{"formula": "a-SiO2 (4.1 OH/nm²)", "case": "reaction O-H* + Hf(MeCp)2Me(OMe) → O-Hf(MeCp)2(OMe)* + CH4 (Hf(MeCp)2Me(OMe) = methoxo(methyl)bis(methylcyclopentadienyl)hafnium) at a full inhibitor layer of trimethoxy(propyl)silane (bound by Si(nPr)(OMe)3 + H* → SiC5H13O2* + CH4O; 2.8 per nm²), less one molecule per cell,, cell footprint 1.45 nm², gas pressure set to 10 Pa", "xc": "transition-state theory on optB88-vdW//r2SCAN+rVV10", "remark": "not checked against measurements; a spectator ligand has slipped on or left its metal; an unconfirmed saddle; one patch of a glass that a learned potential made; the separated products may be too high; the slab has a lower form; with estimated vibrations", "log10 of the net rate per site in s⁻¹ at 150 °C, ignoring competing reactions": -2.2, "log10 of the net rate per site in s⁻¹ at 250 °C, ignoring competing reactions": -2.4, "log10 of the net rate per site in s⁻¹ at 350 °C, ignoring competing reactions": -2.4}
{"formula": "β-Si3N4(0001) surface terminated with 6.0 OH nm⁻² and 6.0 NH nm⁻²", "case": "reaction O-H* + butanal → O-(butanal·H)*, cell footprint 1.50 nm², gas pressure set to 10 Pa", "xc": "transition-state theory on r2SCAN+rVV10", "remark": "this method missed its lab check on sticking probabilities; an unconfirmed saddle; the product can fall back, so it assumes a further step that takes 1 s; the slab has a lower form; with estimated vibrations", "log10 of the net rate per site in s⁻¹ at 150 °C, ignoring competing reactions": -5.6, "log10 of the net rate per site in s⁻¹ at 250 °C, ignoring competing reactions": -7.3, "log10 of the net rate per site in s⁻¹ at 350 °C, ignoring competing reactions": -8.5, "log10 of the net rate per site in s⁻¹ at 450 °C, ignoring competing reactions": -9.3}